Simulation summary

formula & functional & remark & thermodynamic threshold energy at 0 K [eV] \\
\hline
the gas-phase dissociative ionization e⁻ + SiH2(NHMe2) → SiH2 + HNMe2⁺ + 2 e⁻ & CCSD(T)//ωB97X-D3(BJ) & not checked against measurements & 9.71 \\